First-principles data

HSE12 gives a (001) film of CuSn2 (about 12 Å thick) a near-Fermi-level density of states (DOS, window half-width ≈ 0.2 eV) of 0.360 states/eV per atom. hybrid DFT (HSE06) predicts that a (11-20)-oriented C1 Sc5 surface (R-3m) (film 9.8 angstroms in thickness) has a near-Fermi-level density of states (DOS, window half-width ≈ 0.2 eV) of 0.696 states/eV per atom. r2SCAN+SOC predicts that a (110)-oriented Ru1 V3 surface (Fm-3m) (film 4.2 angstroms in thickness) (remark: doubtful) has a near-Fermi-level density of states (DOS, window half-width ≈ 0.2 eV) of 0.953 states/eV per atom. hybrid DFT (HSE06) gives a (010)-oriented Au3 Bi1 In2 surface (Cmcm) (film 11.5 angstroms in thickness) a near-Fermi-level density of states (DOS, window half-width ≈ 0.2 eV) of 0.301 states/eV per atom.